Computed values

formula; symmetry; functional; directionally averaged Drude plasma energy [eV]
Nb3Se4; P63/m, hexagonal; r²SCAN, from the Fermi surface; 1.67
La2TeI2; R-3m, rhombohedral; r²SCAN, from the Fermi surface; 2.75
AcPt3; Pm-3m; r²SCAN, from the Fermi surface; 5.01
Sr4CaSi3; I4/mcm, tetragonal; r²SCAN, from the Fermi surface; 0.48
Rh4GaGe3; R3, rhombohedral; r²SCAN, from the Fermi surface; 2.94
Ta2MoOs; Fm-3m; r²SCAN, from the Fermi surface; 4.27
YAu8Al4; I4/mmm; r²SCAN, from the Fermi surface; 5.09
Rh2Si; Pnma, orthorhombic; r²SCAN, from the Fermi surface; 3.10
SrRh2B2; I4/mmm, tetragonal; r²SCAN, from the Fermi surface; 2.34
LiCa3Ga3; C2/m, monoclinic; r²SCAN, from the Fermi surface; 2.78
YAgSi; P-62m, hexagonal; r²SCAN, from the Fermi surface; 1.31
Ba3Ag2; I4/mmm; r²SCAN+rVV10, from the Fermi surface; 3.42